Calculated properties

BiTl2YS4 (space group No. 10), neutral sulfur on the bismuth site (S_Bi), 32-atom supercell, referenced to the pure elements | PBEsol | formation energy E_f: 2.66 eV
GaAl2Zn3Ir6 (space group No. 65) | SevenNet-0 (machine-learned potential) | E_f: -0.48 eV/atom
ordered Cs0.5K0.5OsF6 (space group No. 166) | HSE06 | theoretical Eg: 3.58 eV
Pd6LuNaO8 (space group No. 200), neutral sodium on the palladium site (Na_Pd), 32-atom supercell, referenced to the pure elements | r²SCAN+D3(BJ)-ATM | formation energy E_f: -1.46 eV
Ag5IrCa6 (space group No. 65), (010) surface plane, t_film = 7.6 Å | r2SCAN (remark: doubtful) | density of states N(E) averaged over approximately EF ± 0.2 eV: 0.527 states/eV per atom
SrO3 (space group No. 41) | r²SCAN+D3(BJ) | E_f: -1.56 eV/atom
HfZrSi4C6 (space group Cm) | AM05 (remark: doubtful: it includes the strain energy of another functional's geometry) | E_f: -0.04 eV/atom
MnSe2O5 (space group No. 15), (001) surface plane, t_film = 5.1 Å | r²SCAN+rVV10 (remark: doubtful: it includes the strain energy of another functional's geometry) | surface energy γ: 0.38 J/m2
Co3Ti (space group No. 194), (0001) surface plane, t_film = 6.2 Å | PBEsol+SOC | magnetic moment per atom: 0.74 μ_B/atom
ordered Ga0.5Al0.5Cl2 (space group No. 14), oxygen replacing chlorine (O_Cl) (site 2 of 4), 1 in every 16 substituted | HSE06 (remark: doubtful: it includes the strain energy of another functional's geometry) | substitution energy: -0.11 eV
monoclinic MnCoLa2O6, (010) surface plane, t_film = 5.4 Å | HSE06 | magnetic moment per atom: 0.60 μ_B/atom
Ti2Hf3C2N3 (space group No. 44), neutral hafnium vacancy (V_Hf) (site 3 of 3), 50-atom supercell, referenced to the pure elements | optB88-vdW (remark: doubtful: it includes the strain energy of another functional's geometry) | formation energy E_f: 4.49 eV
V2Ti2C3N (space group No. 166) | r2SCAN | density of states N(E) averaged over approximately EF ± 0.4 eV: 0.433 states/eV per atom
AgSc2Si2 (space group No. 127), neutral interstitial xenon atom (Xe_i), 30-atom supercell, referenced to the pure elements | HSE06 (remark: doubtful: it includes the strain energy of another functional's geometry) | formation energy E_f: 6.64 eV
TiAu2Al (space group Fm-3m), (110) surface, 4.5 Å film | PBEsol | surface energy γ: 1.38 J/m2
A15 SnV3 | SOGGA | density of states N(E) averaged over approximately EF ± 0.4 eV: 1.386 states/eV per atom